Calculated properties

r2SCAN-L predicts that Nb2V3Al (R-3m) has a density of states within about 0.2 eV of the Fermi level of 1.071 states/eV per atom.
r2SCAN meta-GGA predicts that CoNiW2As4 (P-3m1) has a density of states within about 0.2 eV of the Fermi level of 0.351 states/eV per atom.